First-principles data

compound & symmetry & system & theory & remark & work function Φ [eV] \\
\hline
PtGdP & - & slab model of the (11-20) surface, thickness ~10 Å, La replacing the outermost Gd atoms & PBEsol+U+D3(BJ) & - & 3.55 \\
InAuPdLa (11-20) & R3m & film 4.7 angstroms in thickness & r²SCAN+SOC & - & 3.00 \\
CuTiZr2 (110) & P4/mmm & film 10.8 angstroms in thickness & PBEsol+SOC & - & 3.87 \\
Mo3Ti5 (110) & P4/mmm & film 11.2 angstroms in thickness & HSE06 & - & 4.55 \\
V4SbSe8 & F-43m & (001) surface, 5.1 Å film & optPBE-vdW & - & 5.11 \\
InBi & Pmmn & (010) surface, 8.5 Å film & r2SCAN & doubtful & 4.43 \\
Al6FeSi2 (10-10) & P-62m & film 17.3 angstroms in thickness & LDA & - & 4.12 \\
Fe3AlSi2 & P4/mmm & (110) surface, 3.9 Å film & HSE12s & doubtful & 4.47 \\
Al5Ni4Ru (100) & C2/m & film 11.8 angstroms in thickness & HSE06 & - & 4.22 \\
Pt2MgSi2 (010) & C2/m & film 3.4 angstroms in thickness & WC & - & 4.69 \\
SrMgAu2Ga2 & P-3m1 & (10-10) surface, 11.6 Å film & HSE06 & - & 4.31 \\
NiNbGe (010) & Pnma & film 5.6 angstroms in thickness & r2SCAN & - & 4.65 \\
Pt8Nb (001) & I4/mmm & film 5.9 angstroms in thickness & r2SCAN & - & 5.27 \\
Pt7ZrSi2 (100) & I4/mmm & film 7.9 angstroms in thickness & r2SCAN & - & 5.02 \\
AlMo5Nb6 (001) & Immm & film 6.8 angstroms in thickness & r²SCAN+SOC & - & 4.86 \\
In3AgIr2Y3 (10-10) & P-62m & film 6.6 angstroms in thickness & PBEsol & - & 3.28 \\